Calculations on the monoclinic Mg2Si10Sr11 (001) surface [#12] (terminated by a half-occupied layer of Sr over Si) with DFT-r2SCAN yield a Δz of surface Sr (positive away from the slab center) of 0.29 Å.
Calculations on the (311) surface of CdO [Fm-3m] (ending in half a plane of O over Cd) with DFT-r2SCAN yield a Δz of surface O (positive away from the slab center) of -0.14 Å.
With DFT-r2SCAN, we obtain for the orthorhombic CaCuO2 (111) surface [#65] (terminated by a half-occupied layer of O over O and CaCu) a Δz of surface O (positive away from the slab center) of -0.26 Å.
Calculations on the orthorhombic Ba3IrO5 (100) surface [#71] (terminated by Ba3IrO5 over Ba3IrO5) with DFT-r2SCAN yield a Δz of surface Ir (positive away from the slab center) of 0.07 Å.
With DFT-r2SCAN, we obtain for the monoclinic Ca2O5Te (100) surface [#15] (terminated by Ca over 2 O) a Δz of surface Ca (positive away from the slab center) of -0.23 Å.
With DFT-r2SCAN, we obtain for the monoclinic CsO12P4Tb (001) surface [#4] (terminated by O (out of 3 O) over P, 2 O (out of 3 O) and CsO) a Δz of surface O (positive away from the slab center) of -0.02 Å.
With r2SCAN+rVV10, we obtain for the monoclinic tin(II) iodide (201) surface [#12] (terminated by I over I and Sn) a Δz of surface I (positive away from the slab center) of -0.07 Å.
Calculations on the (0001) surface of BaTa2O3(PO4)2 [R-3m] (ending in half a plane of Ba over O) with DFT-r2SCAN yield a Δz of surface Ba (positive away from the slab center) of -0.36 Å.